{"formula": "monoclinic ordered CdSn2S1.5Se1.5", "sg": "P2/m, no. 10", "case": "biaxially strained by +2% in the (100) plane", "xc": "PET-OMAD-S (machine-learned potential)", "volume [Å³/atom]": 24.1}